Crystal & Symmetry & System & Functional & Remark & Highest spin moment of any atom [μB] \\
\hline
CsGdCdSe3 & #63 & - & DFT (PBEsol) & - & 6.921 \\
H2CuSe2O6 & #14 & silver substitutional on copper, 1 in every 4 substituted & LC-ωPBE & not the ground state & 0.771 \\